## TaSi2 in P6_222, C40 structure, uniaxial tension along [0001], all other stress components relaxed
r²SCAN results
stored elastic energy at 15% elongation: 283.8 meV/atom

## InN in P6_3mc, wurtzite-type, stretched along [2-1-10] with transverse and shear stresses relaxed to zero
r²SCAN results
stored elastic energy at 1% elongation: 0.8 meV/atom
stored elastic energy at 2.5% elongation: 4.6 meV/atom
stored elastic energy at 5% elongation: 17.8 meV/atom
stored elastic energy at 7.5% elongation: 38.7 meV/atom
stored elastic energy at 10% elongation: 66.1 meV/atom
stored elastic energy at 12.5% elongation: 99.1 meV/atom

## W5Si3 in I4/mcm, W5Si3 structure, sheared on the (110) plane in the [001] direction, all other stresses zero
r²SCAN results
elastic strain energy per atom at a shear strain of 21%: 181.6 meV/atom
elastic strain energy per atom at a shear strain of 24.5%: 231.5 meV/atom
elastic strain energy per atom at a shear strain of 25.5%: 246.6 meV/atom
elastic strain energy per atom at a shear strain of 26.2%: 257.9 meV/atom
elastic strain energy per atom at a shear strain of 27.1%: 271.4 meV/atom
elastic strain energy per atom at a shear strain of 28%: 258.6 meV/atom

## ZrAl3 in I4/mmm, D0₂₃, [001] uniaxial tensile stress, other stress components relaxed to zero
r²SCAN results
remark: past the first instability in r2SCAN
stored elastic energy at 15% elongation: 192.6 meV/atom
stored elastic energy at 17.5% elongation: 247.2 meV/atom
stored elastic energy at 20% elongation: 302.2 meV/atom
stored elastic energy at 22.5% elongation: 352.4 meV/atom

## RhSi in P213, B20 structure, in tension along [100], other stresses relaxed
r²SCAN results
stored elastic energy at 6.2% elongation: 25.3 meV/atom
stored elastic energy at 7.5% elongation: 32.1 meV/atom

## TiAl in P4/mmm, L10 structure, in uniaxial strain normal to (110), lateral lattice held
r²SCAN results
remark: past the first instability in r2SCAN
stored elastic energy at 12% elongation: 114.8 meV/atom
stored elastic energy at 15% elongation: 166.7 meV/atom
stored elastic energy at 18% elongation: 223.6 meV/atom
stored elastic energy at 21% elongation: 284.0 meV/atom
stored elastic energy at 24% elongation: 346.2 meV/atom
stored elastic energy at 27% elongation: 409.2 meV/atom

## ZrSi2 in Cmcm, C49 structure, axes c < a < b, in tension along [100], other stresses relaxed
r²SCAN results
remark: past the first instability in r2SCAN
stored elastic energy at 10% elongation: 90.2 meV/atom
stored elastic energy at 12.5% elongation: 134.5 meV/atom
stored elastic energy at 15% elongation: 184.5 meV/atom
stored elastic energy at 17.5% elongation: 238.6 meV/atom
stored elastic energy at 20% elongation: 295.5 meV/atom
stored elastic energy at 22.5% elongation: 353.7 meV/atom

## HfS2 in P-3m1, 1T polytype, in shear on (0001) along [-1100], other stresses relaxed
r²SCAN+rVV10 results
remark: the indices depend on the axes' setting, which may be turned 180° about c from the usual one
elastic strain energy per atom at a shear strain of 17.5%: 16.2 meV/atom

## BAs in F-43m, under equibiaxial tensile strain in the (100) plane, relaxed along the normal
r²SCAN results
stored elastic energy when biaxially strained by 0.8%: 1.8 meV/atom
stored elastic energy when biaxially strained by 2%: 10.6 meV/atom
stored elastic energy when biaxially strained by 4%: 40.6 meV/atom
stored elastic energy when biaxially strained by 6%: 87.3 meV/atom
stored elastic energy when biaxially strained by 8%: 148.4 meV/atom
stored elastic energy when biaxially strained by 10%: 221.6 meV/atom

## NbC in Fm-3m, in tension along [110], other stresses relaxed
r²SCAN results
stored elastic energy at 1% elongation: 1.7 meV/atom
stored elastic energy at 2.5% elongation: 10.4 meV/atom
stored elastic energy at 5% elongation: 39.6 meV/atom
stored elastic energy at 7.5% elongation: 83.9 meV/atom

## W in Im-3m, ordered alloy with Se on 1 of 16 W sites, neutral W15Se cell of symmetry Pm-3m, in tension along [100], other stresses relaxed
r²SCAN results
stored elastic energy at 15% elongation: 251.7 meV/atom
stored elastic energy at 16.2% elongation: 281.3 meV/atom
stored elastic energy at 17.5% elongation: 309.6 meV/atom

## ZrO2 in P2_1/c, baddeleyite type, a < b < c, β = 99°, shear plane (110), shear direction [00-1], all other σij = 0
r²SCAN results
elastic strain energy per atom at a shear strain of 1.4%: 0.6 meV/atom
elastic strain energy per atom at a shear strain of 3.5%: 3.6 meV/atom
elastic strain energy per atom at a shear strain of 7%: 14.0 meV/atom
elastic strain energy per atom at a shear strain of 8.8%: 21.6 meV/atom
elastic strain energy per atom at a shear strain of 10.5%: 30.4 meV/atom
elastic strain energy per atom at a shear strain of 11%: 32.8 meV/atom

## GaSb in F-43m, under (110)[1-10] shear, all other stress components relaxed
r²SCAN results
elastic strain energy per atom at a shear strain of 1.4%: 0.4 meV/atom
elastic strain energy per atom at a shear strain of 3.5%: 2.7 meV/atom
elastic strain energy per atom at a shear strain of 7%: 10.8 meV/atom
elastic strain energy per atom at a shear strain of 10.5%: 24.1 meV/atom
elastic strain energy per atom at a shear strain of 14%: 42.2 meV/atom
elastic strain energy per atom at a shear strain of 17.5%: 64.8 meV/atom

## VC in Fm-3m, [111] tensile deformation with full transverse and shear relaxation
r²SCAN results
remark: run without spin, though a magnetic state lies lower at the highest stress; past the first instability in r2SCAN
stored elastic energy at 10% elongation: 130.5 meV/atom
stored elastic energy at 12.5% elongation: 197.8 meV/atom
stored elastic energy at 15% elongation: 275.8 meV/atom
stored elastic energy at 17.5% elongation: 362.8 meV/atom
stored elastic energy at 20% elongation: 456.0 meV/atom
stored elastic energy at 22.5% elongation: 553.1 meV/atom

## Co in P6_3/mmc, uniaxial strain εzz, z ⊥ (0001), εxx = εyy = εxy = 0
GGA-PBEsol results
remark: past the first instability in PBEsol
stored elastic energy at 30% elongation: 625.9 meV/atom

## CoAl in Pm-3m, [110] tensile deformation with full transverse and shear relaxation
r²SCAN results
remark: run without spin, though a magnetic state lies lower at the highest stress; past the first instability in r2SCAN
stored elastic energy at 27.5% elongation: 534.8 meV/atom
stored elastic energy at 30% elongation: 600.3 meV/atom

## ZrN in Fm-3m, [221] tensile deformation with full transverse and shear relaxation
r²SCAN results
stored elastic energy at 1% elongation: 1.3 meV/atom
stored elastic energy at 2.5% elongation: 7.8 meV/atom
stored elastic energy at 5% elongation: 30.7 meV/atom
stored elastic energy at 7.5% elongation: 67.2 meV/atom
stored elastic energy at 10% elongation: 116.3 meV/atom
stored elastic energy at 12.5% elongation: 176.4 meV/atom

## CdTe in F-43m, under uniaxial compression along [111], all other stress components relaxed
r²SCAN results
elastic strain energy per atom under a compressive strain of 0.8%: 0.4 meV/atom
elastic strain energy per atom under a compressive strain of 2%: 2.3 meV/atom
elastic strain energy per atom under a compressive strain of 4%: 9.0 meV/atom
elastic strain energy per atom under a compressive strain of 6%: 20.1 meV/atom
elastic strain energy per atom under a compressive strain of 8%: 35.4 meV/atom
elastic strain energy per atom under a compressive strain of 10%: 54.9 meV/atom

## CoSi in P2_13, B20 structure, tension along [100], transverse stresses relaxed
r²SCAN results
stored elastic energy at 30% elongation: 353.4 meV/atom